Calculations on N in P6<sub>3</sub>/mmc with r²SCAN+D3(BJ) (remark: doubtful) yield a m<sub>h</sub>* (harmonic average over directions) of 3.133 m_0. With DFT-r2SCAN, we obtain for Y2Zr2BiSb in Cmcm a unit-cell parameter a of 6.088 Å, a lattice parameter b of 16.82 Å, a length of lattice vector c of 6.089 Å, a density ρ of 7.361 g/cm³ and an average nearest-neighbor distance of 3.092 Å. Calculations on FeGe<sub>2</sub>Mg<sub>6</sub> in P-62m with DFT-r2SCAN yield an electronic DOS in a window of about ±0.2 eV centered on the Fermi energy of 0.483 states/eV per atom and a spin polarization near E<sub>F</sub> of -26.65 %. Calculations on Ca4Zr4O11 in Amm2 with DFT-HSE06 yield a calculated lowest direct bandgap of 1.311 eV. With TASK, we obtain for O<sub>4</sub>Rb<sub>3</sub>Re in Imm2 a median energy of optical transitions of 9.110 eV. With HSE06+D3(BJ), we obtain for CdISb in P2<sub>1</sub>/m a calculated lowest direct bandgap of 0.602 eV. Calculations on Cu2HgSnTe4 in I-42m with DFT-r2SCAN yield a unit-cell parameter a of 6.260 Å, a length of lattice vector c of 12.37 Å, a density ρ of 6.558 g/cm³, an average nearest-neighbor distance of 2.644 Å, a minimum distance from Cu to its nearest neighbors of 2.582 Å and a longest center-to-vertex distance in the Cu coordination polyhedron of 2.582 Å. As measured, it has a = 6.191, c = 12.263 Å (stannite, 300 K) and a density of 6.81 g/cm³ (tetragonal, calculated from lattice parameters, X-ray diffraction). With r²SCAN+D3(BJ), we obtain for gray Se a lowest optical phonon frequency at Γ (imaginary shown as negative) of 107.0 1/cm.